* PtSeTe (space group #156), substitutional P on the Se site, 11.1% P: PBE+D3(BJ) average DOS within approximately ±0.4 eV of the Fermi level 0.312 states/eV per atom
* tantalum diboride (space group #65): revPBE average DOS within approximately ±0.4 eV of the Fermi level 0.334 states/eV per atom
* CuFe<sub>3</sub>Y<sub>6</sub> (space group #147): GGA-PBEsol (remark: doubtful) average DOS within approximately ±0.4 eV of the Fermi level 1.122 states/eV per atom, spin polarization near E<sub>F</sub> -29.72 %
* MoCoAl2 (space group P4/mmm): GGA-PBE average DOS within approximately ±0.4 eV of the Fermi level 0.637 states/eV per atom
* GeSc<sub>2</sub>Se<sub>2</sub>Te<sub>2</sub> (space group #160), substitutional P on the Se site (3-fold site), 1 in 8: r²SCAN average DOS within approximately ±0.4 eV of the Fermi level 0.116 states/eV per atom
* Ni<sub>3</sub>CoSi<sub>8</sub> (space group #47), neutral antisite Co on the Si sublattice (next to 4 Ni), 24-atom cell: GGA-PBEsol average DOS within approximately ±0.4 eV of the Fermi level 0.370 states/eV per atom
* B20 chromium monosilicide, neutral vacant Cr site, 32-atom cell: GGA-PBEsol average DOS within approximately ±0.4 eV of the Fermi level 0.903 states/eV per atom
* TiTaNbO6 (space group C2/m), neutral Nb-on-Ta antisite (site 1 of 2), 36-atom cell: GGA-PBEsol average DOS within approximately ±0.4 eV of the Fermi level 0.345 states/eV per atom
* TaSiC<sub>2</sub> (space group #156), substitutional As on the C site (next to 1 Si and 3 Ta), 25% As: GGA-PBE (remark: doubtful) average DOS within approximately ±0.4 eV of the Fermi level 0.323 states/eV per atom
* Hf8N5 (space group P-4m2), P substituting for N (site 3 of 4), 1 in 10: GGA-PBEsol average DOS within approximately ±0.4 eV of the Fermi level 0.458 states/eV per atom
* Ti<sub>3</sub>ZrSi<sub>8</sub> (space group #38): GGA-PBEsol average DOS within approximately ±0.4 eV of the Fermi level 0.287 states/eV per atom
* ZrHfN<sub>2</sub> (space group #123), substitutional Pb on the Zr site, under +1% of biaxial strain in the (001) plane, 12.5% Pb: r²SCAN average DOS within approximately ±0.4 eV of the Fermi level 0.289 states/eV per atom
* MoOSe (space group #198), neutral vacant Se site, 24-atom cell: GGA-PBEsol (remark: doubtful: the average over energy may be far from the value at the Fermi level itself, and can even change the other way) average DOS within approximately ±0.4 eV of the Fermi level 0.625 states/eV per atom
* TiCsI<sub>2</sub>Cl (space group #123): GGA-PBEsol average DOS within approximately ±0.4 eV of the Fermi level 0.608 states/eV per atom, spin polarization near E<sub>F</sub> 97.74 %, largest atomic spin magnetic moment 1.355 μ_B
* Si3C (space group R-3m): r²SCAN average DOS within approximately ±0.4 eV of the Fermi level 0.130 states/eV per atom
* AlNiCoTi (space group #99): optB88-vdW average DOS within approximately ±0.4 eV of the Fermi level 0.871 states/eV per atom, spin polarization near E<sub>F</sub> 2.32 %, largest atomic spin magnetic moment 0.516 μ_B